DFT results

Q: What does r2SCAN meta-GGA give for Y4Si3 in I-43d?
A: The H2 mass uptake (step 1) is 0.46 %.

Task: estimate the r2SCAN meta-GGA result for Zr4IrGa in P4/mcc.
Answer: H2 mass uptake (step 1) 0.16 %